## orthorhombic Ag3Au5Al6 in Amm2
GGA-PBEsol results
mean Ag–neighbor distance (10 nearest neighbors): 2.808 Å

## orthorhombic BaPtPdAl2 in Cmme, (110) slab, 8.9 Å slab
HISS results
remark: doubtful: it includes the strain energy of another functional's geometry
γ_surf: 0.84 J/m^2

## hexagonal MnCoGe in P6_3/mmc
PBEsol+DMFT results
largest paramagnetic-state d-shell local moment at long times: 2.750 Bohr magnetons
max. d-shell μ_inst: 3.093 Bohr magnetons

## orthorhombic Sc8Ag4LiMg2Cu in Imm2
GGA-PBEsol results
V/N: 19.8 Å³/atom

## stannite Cu2ZnSiTe4, arsenic replacing tellurium, on 1 of 16 sublattice sites
PET-MAD-S 1.6 (machine-learned potential) results
substitution energy E_sub: 0.43 eV

## monoclinic ICl in Cm, neutral iodine vacancy (next to 1 Cl and 1 I), 32-atom supercell
r²SCAN+D3(BJ) results
calculated largest gap near EF: 2.010 eV
calculated occupied-unoccupied gap: 0.000 eV

## Sn6SiO8 in I-4m2, Tl substituting for Sn, 1 in 12
r²SCAN results
lattice parameter along the a axis: 7.392 Å
lattice constant c: 10.05 Å
average distance from the impurity site to the 2 nearest atoms: 2.375 Å
lattice volume change on a per-atom basis: -1.174 %

## monoclinic Ca2Cu7Al3 in P2/m
HSE12 results
density of electronic states g(E) within roughly 0.4 eV on either side of the Fermi level: 0.332 states/eV per atom

## tetragonal TiPtAu in I4mm, (110) slab, 4.7 Å slab
PBEsol+DMFT results
largest paramagnetic-state d-shell local moment at long times: 0.207 Bohr magnetons
max. d-shell μ_inst: 1.597 Bohr magnetons
quasiparticle mass enhancement factor m*/mb: 1.176

## Zr3MoC2N2 in P1, neutral Zr-on-Mo antisite, 32-atom cell
GGA-PBEsol results
density of electronic states g(E) within roughly 0.4 eV on either side of the Fermi level: 0.302 states/eV per atom

## tetragonal Ni5SnSe2 in I4/mmm, 2D sheet, number of layers: 2
r²SCAN+rVV10 results
workfunction: 4.91 eV

## orthorhombic PbHgZn2Te4 in Pmm2, neutral lead self-interstitial, 32-atom supercell
CAM-B3LYP results
calculated largest gap near EF: 3.530 eV
calculated occupied-unoccupied gap: 3.530 eV